DFT results

Crystal, Space group, Theory, Remark, Magnetic moment [Bohr magnetons per atom]
Pt3In2, "R-3m, #166", r2SCAN, -, 0.0
Li2NiO2F, Immm, r2SCAN+U, -, 0.0
WCo3B2, "P6/mmm, #191", r2SCAN, -, 0.0
MnWF5, Amm2, r2SCAN+U, -, 0.0
TmCuGe, "P63mc, #186", r2SCAN, 4f moments left out, 0.0
MgPdAu, "Pnma, #62", r2SCAN, -, 0.0
KGdPd6, Fm-3m, r2SCAN, the magnetic order is undecided, 0.0
Ba2LaNbO6, "C2/m, #12", r2SCAN, -, 0.0
NaLaS2, "R-3m, #166", r2SCAN+rVV10, -, 0.0
LiMnNiGe, "F-43m, #216", PBE, -, 0.0
Cs3CrMn2As3, "Cmme, #67", r2SCAN, -, 0.0
K2PtTe, "Cmcm, #63", HSE06, -, 0.0
CsReF6, "P-1, #2", r2SCAN, -, 0.2
Li3Fe3Te2O12, "P1, #1", r2SCAN, -, 0.2
EuRh2Sn, Cmcm, PBE, -, 1.7
CaEu2(BO3)2, R-3m, r2SCAN, -, 1.3
KAuO, "I4/mmm, #139", rev-vdW-DF2, -, 0.0
CuAl, "P4/mmm, #123", r2SCAN, -, 0.0
CsRbI2, "R-3m, #166", HSE06, -, 0.0
TiVF6, R-3, r2SCANh, -, 0.4
Ba2MnRhO6, Fm-3m, r2SCAN+U, -, 0.6
CsPtTl, "Pnma, #62", PBE, -, 0.0
Li2CaHfO4, "I-4m2, #119", PBEsol, -, 0.0
NaNi2GeO6, P1, r2SCAN+rVV10, the magnetic order is undecided, 0.0